Calculated properties

## 4H-SiC, platinum substituting for silicon, 4H, Si(h) site, charge state -1, 3 unpaired electrons, free-carrier scattering neglected, defect concentration 1×10²⁰ cm⁻³, directionally averaged
PBEsol (partly with r2SCAN force constants) + T-matrix and Boltzmann transport results
remark: the same calculation in r2SCAN missed its lab check on dopants that give free carriers; leaves out scattering by the defect's spin or reorientation; from a small supercell, whose images affect the defect strongly
lattice thermal conductivity at 300 K (with only the defect's mass change): 130 W/(m K)